Simulation summary

compound; symmetry; system; method; remark; result
clean (110) facet of GaSb; -; "etch step *GaBr + HBr(g) → *GaBr-Br + H (on 1 Sb), where Br is shared with Ga (HBr splitting its H-Br bond; once the site has reacted with 1 HBr), periodic slab with a lateral area of 1.58 nm²"; HSE06-D3(BJ)//r2SCAN+rVV10; "its k-points omit Γ, so the gap may be too wide; the molecule first splits at other atoms; the saddle covers only a later part of the step"; calculated gap between the highest occupied and lowest unoccupied levels of the thin slab at the TS, including surface states 1.52 eV
wurtzite GaN; P6_3mc; Co on the Ga site (CoGa), charge +1, spin 5/2, about C3v symmetry, nucleus: Ga with 4 N at 1.94 to 1.95 Å, 4.51 Å from the atom with the most spin, mean of 3 alike; HSE06 hybrid DFT; -; "CQ(⁶⁹Ga) -2.26 MHz; η_EFG 0.37; spin density integrated over the atom's Voronoi cell 0.000 electrons"
aqueous oxidation of the Si-Sb bond of SiF3-SbH2 (a cluster model of antimony-doped silicon) by H2O2; -; explicit solvation by 3 extra waters, 1 molar etchant, oxidation in more than one elementary step; r2SCAN-D4/SMD//B3LYP-D4; this method missed its lab check; "relative Gibbs energy of the pre-reactive complex (25 °C, separated reactants as zero) 29.0 kJ mol⁻¹; G_rel of the Si–O bond-forming, H-transfer transition state TS1 (25 °C, zero at separated reactants) 24.0 kJ mol⁻¹; relative Gibbs energy of the intermediate adduct (25 °C, separated reactants taken as zero) 17.2 kJ mol⁻¹; ΔG(TS2) vs. separated reactants (Sb–O forming, Si–Sb and O–O breaking, H transfer, 25 °C) 6.9 kJ mol⁻¹; free energy of the product complex with respect to the isolated reactants at 25 °C -420.3 kJ mol⁻¹"
rutile GeO2; P4_2/mnm; Hg on the Ge site (HgGe), spin magnetic moments of 2 and 1 μB in charge states 0 and -1, respectively; HSE06 hybrid DFT; -; "configuration-coordinate difference ΔQ between the q = 0 and q = -1 equilibrium geometries 1.02 amu^½ Å; ΔR_max between charge states 0 and -1 0.10 Å"
Ga-Zn-O in the amorphous phase (Ga:Zn at. ratio 1:2); -; "Ga atom (bonded to 4 O; 2.92 Å from the defect) at interstitial H (charge +1; as a hydroxyl; nearest metals Zn at 2.4 Å, Ga at 2.4 Å, Zn at 2.5 Å, Zn at 2.7 Å and Ga at 2.9 Å)"; HSE06 on r2SCAN geometries; "such values missed their lab check; a learned potential made the glass"; ⁷¹Ga quadrupole coupling C_Q (eQV_zz/h) -13.3 MHz
H2O2* → OOH* + H* on Mo(110) precovered with 10.7 O/nm²; -; simulation cell of 1.12 nm² in the surface plane; harmonic transition-state theory on r2SCAN+rVV10//rev-vdW-DF2; "the same calculation in rev-vdW-DF2 missed its lab check on clean surfaces' barriers; the layer rearranges into a lower form than its reference; a bond is so stretched that an adsorbate may be little more than its pieces; a pose with a barely broken bond is lower; includes a transfer of charge that depends on the cell, and is probably overstated; an adsorbed state may be short-lived; the layer has a lower arrangement that the search missed; only an estimate, as no saddle converged"; log10 of the reverse reaction rate per site in s⁻¹ at unit coverages and 300 °C -5.8
SiH3SiH2SiH2 adsorbed on Si-terminated TaSi2(10-12) precovered with 7.9 CH3 per nm²; -; 1.53 nm² cell; r2SCAN+rVV10//rev-vdW-DF2; "the same calculation in rev-vdW-DF2 missed its lab check on clean surfaces; the surface itself rearranges; the layer rearranges into a higher form than its reference, and a lower one may exist; the layer has a lower arrangement that the search missed"; formation energy ΔEf with respect to gaseous SiH4 and H2 0.02 eV
hexagonal B2Zr; P6/mmm; Mg_i diffusion; r2SCAN meta-GGA; -; "Bader charge on Mg at the saddle point 1.47 e; μ(Mg) at the transition state 0 μ_B; relaxation volume at the saddle point 19.1 Å³; shortest Mg-Zr interatomic distance at the saddle point 2.11 Å; shortest Mg-B interatomic distance at the saddle point 2.12 Å"
orthorhombic HfO2; Pca2_1; Y on the Hf site (YHf), charge +1, spin 1, about C1 symmetry, nucleus: O with 3 Hf at 2.07 to 2.18 Å, 6.69 Å from the atom with the most spin; r2SCAN on HSE06 geometries; "a lower, rearranged state exists; the defect's images may have set the spin's place; the electron may be partly the host's own; in a test radical the isotropic part was over 25% off the all-electron value"; "isotropic hyperfine parameter a for ¹⁷O -4.87 MHz; ¹⁷O dipolar hyperfine coupling T (A∥ = a_iso + 2T) -4.84 MHz"
HCOOH* → HCO* + OH* on CH3/Ru(0001) (CH3 precoverage = 5.9 nm⁻²); -; simulation cell of 1.02 nm² in the surface plane; optB88-vdW//rev-vdW-DF2; "not checked against measurements; an adsorbed state may be short-lived"; ΔE_rxn (species adsorbed separately) -0.52 eV
α-cristobalite SiO2(101) slab with 4.9 single Si–OH groups per square nanometer of surface; -; "reaction O-SiH2(NEt2)* + H2O → O-SiH(NEt2)(OH)* + H2 (co-reactant's ligand exchange; following O-H* + SiH2(NEt2)2 → O-SiH2(NEt2)* + HNEt2; the grafted Si is bonded to one O of the surface), periodic cell with a 1.63 nm² cross section"; transition-state theory on HSE06-D3(BJ)//r2SCAN+rVV10 with a ωB97M-V cluster correction; "r2SCAN+rVV10 missed its lab check on barriers; a higher saddle may lie on the way"; "common logarithm of the reaction rate in s⁻¹ per open site under 1 Torr of reactant gas at 100 °C -12.6; common logarithm of the reaction rate in s⁻¹ per open site under 1 Torr of reactant gas at 200 °C -9.8; common logarithm of the reaction rate in s⁻¹ per open site under 1 Torr of reactant gas at 300 °C -7.9; common logarithm of the reaction rate in s⁻¹ per open site under 1 Torr of reactant gas at 400 °C -6.6; log10 of the rate constant (s⁻¹) for reaction from the adsorbed state at 100 °C -10.6; log10 of the rate constant (s⁻¹) for reaction from the adsorbed state at 200 °C -5.9"
reaction AlH(CH3)2* → Al(CH3)2* + H* on Al-terminated θ-CuAl2(001) precovered with 2.2 hfac per nm²; -; 1.83 nm² cell, hfac: hexafluoroacetylacetonate; optB88-vdW//rev-vdW-DF2; "the same calculation in rev-vdW-DF2 missed its lab check on clean surfaces' barriers; the layer rearranges into a lower form than its reference; the layer has a lower arrangement that the search missed; counts from the reactant's rearranged layer; the search may have missed a lower arrangement of the layer"; "activation energy (Ea) relative to the adsorbed reactant state 0.59 eV; Ea,rev (from separately adsorbed products) 0.30 eV"
Cd–Se bond scission in Cd(OH)(H2O)2-SeH, a molecular model of CdSe, via acidic hydrolysis with H3O⁺ in water; -; 3 more waters included explicitly, 1 mol dm⁻³ etchant, proceeds by hydrolysis; ωB97M-V/C-PCM//B3LYP-D4; "this method missed its lab check; the change with temperature is unreliable; a structure keeps a stray imaginary mode; the metal has fewer neighbors than in many solids, so may react far more easily than its film; the metal may hold too few waters; ωB97M-V's barriers on metals are below measured ones"; "per-bond log10 TST rate (rate in s⁻¹) for 1 M etchant at T = 80 °C 4.9; per-bond log10 TST rate (rate in s⁻¹) for 1 M etchant at T = 160 °C 6.4"
*Ir(CH2CHCH2)(CO)3 → *Ir(CH2CHCH)(CO)3 + *H on CO*-precovered Ir(211), 7.7 CO* nm⁻²; -; simulation cell of 1.82 nm² in the surface plane; harmonic transition-state theory on optB88-vdW//rev-vdW-DF2; "the same calculation in rev-vdW-DF2 missed its lab check on clean surfaces' barriers; an adsorbed state may be short-lived; it may split as it lands; only an estimate, as no saddle converged; may be too fast, as any rise to the separated fragments isn't counted"; "log10 k_fwd (s⁻¹) at 200 °C 3.2; log10 k_fwd (s⁻¹) at 300 °C 5.1; log10 k_fwd (s⁻¹) at 400 °C 6.4"
4H-CSi; -; Ga on the Si site paired with vanadium on the Si site, 4H polytype, charge -1, spin 1/2, on the hexagonal site of Si and the quasi-cubic site of Si, about Cs symmetry, nucleus: V with 4 C at 1.92 to 1.98 Å, part of the defect and with the most spin; r2SCAN on HSE06 geometries; "transition-metal guests' couplings missed their lab check; the orbital term is left out, and may be large"; "isotropic part of the ⁵¹V A tensor -14.8 MHz; A_dip(⁵¹V) (A∥ = A_iso + 2A_dip) -81.3 MHz"
hexagonal C2SiTi3; P6_3/mmc; vacancy-assisted Zn migration, Si-site substitutional–vacancy pair, vacancy also on the Si site; r2SCAN meta-GGA; this method missed its lab check; Ea for diffusion at constant cv 0.84 eV
heterostructure of monolayer ZrS2 on polar monolayer CuBiP2S6; -; √3×√3 ZrS2 on the Cu side of the 1×1 polar layer, rotated 30°, polar layer strained to match and polarized toward the interface; HSE06 on r2SCAN+rVV10 geometries; not checked against measurements; calculated E_gap 1.4 eV
the reaction NiCl2* → NiCl* + Cl* on Al/Ni-terminated NiAl(110) precovered with 12.8 Al per nm²; -; 0.94 nm² cell; r2SCAN+rVV10//rev-vdW-DF2; the same calculation in rev-vdW-DF2 missed its lab check on clean surfaces' barriers; "transition-state energy relative to the gas-phase reactant -3.67 eV; transition-state destabilisation relative to the clean surface, both energies referenced to the gas (positive = less stable) -1.11 eV"
wurtzite OZn; -; Cu-Zn pair (Cu_Zn–Zn_i), most stable configuration of each charge state; r2SCAN meta-GGA; not checked against measurements; "lowest eigenvalue of the elastic dipole tensor in charge state +1, with the Fermi level at the VBM (positive for lattice expansion) 13.3 eV; intermediate principal component of the defect elastic dipole in charge state +1, Fermi energy at the valence-band maximum, positive for a defect that expands the host 14.3 eV; P1 in the +1 charge state for EF = Ev (elastic dipole principal values ordered P1 ≥ P2 ≥ P3, positive for dilatation of the crystal) 17.9 eV"
monoclinic AlCu; C2/m; N at a vacancy of Cu near Cu on Al's site, one Al(2d) atom replaced, β of 125°; r2SCAN meta-GGA; "not checked against measurements; a lower pair with a displaced host atom isn't counted; probably only metastable against splitting into two defects"; "ΔEf relative to the most stable N site (Cu-rich limit set by E_f = 0 for a native defect) 0.65 eV; ΔEf relative to the most stable N site (Al-rich limit set by E_f = 0 for a native defect) 1.56 eV; relative formation energy of N (most stable site = 0) at chemical potentials midway between the two limits 1.11 eV"
wurtzite AlN; P63mc; Ge on Al's site next to S on N's site, charge -2, atom: S with 3 Al at 2.20 to 2.25 Å and 1 Ge at 2.32 Å, part of the defect; r2SCAN ΔSCF; such values missed their lab check, which had only other elements; "S 2p core-level binding energy shift relative to substitutional S on the N site in charge state +1 -1.38 eV; initial-state term of ΔEB(S 2p) (reference: S on the N site, defect charge +1) -1.02 eV; final-state screening term in ΔEB(S 2p) relative to S_N(q = +1) -0.36 eV"
(110)-stacked superlattice of perovskite-structured SrTiO3 and SrHfO3; -; 1:3 cation-layer sequence, relaxed to zero stress, P21, apc ≤ bpc; DFT (PBEsol); "not checked against measurements; omits the quantum motion that keeps real SrTiO3 non-polar"; "average a-axis polar displacement of titanium atoms 0.000 Å; site-averaged Ti polar displacement δb 0.000 Å; average Ti polar off-centering along c 0.166 Å"
V adatom on a free-standing GaSe monolayer containing a single top-layer Se vacancy; -; -; rev-vdW-DF2 on r2SCAN+rVV10 geometries; "not checked against measurements; assumes that the spin changes freely; leaving the opening costs more"; through-sheet diffusion barrier from the deepest site 2.55 eV
gas-phase dissociative electron attachment e⁻ + ScPhCl2 → ScPhCl⁻ (rearranged) + Cl; -; -; CCSD(T)//ωB97X-D3(BJ); not checked against measurements; 0 K thermochemical limit for the reaction 4.20 eV